DFT results

We ran r2SCAN meta-GGA on orthorhombic NbFeCo [Imma] and found that its lightness (L*) is 82, its CIE a* is 0.00, its yellowness (b*) is 2 and its chroma (C*_ab) is 2. When trigonal CsPu(AsO4)2 [P-3] is calculated with r2SCAN meta-GGA, the saturation magnetization is 0.16 T. We ran HSE06 hybrid DFT on monoclinic BiCo2BP2O10 [P2_1/m] and found that its computed lowest direct bandgap is 4.94 eV and its computed band gap including spin-orbit coupling is 4.72 eV. When orthorhombic AuGeSi [Pmm2] is calculated with r2SCAN meta-GGA, the lightness (L*) is 73, the CIE a* is 2, the yellowness (b*) is 1 and the chroma (C*_ab) is 2.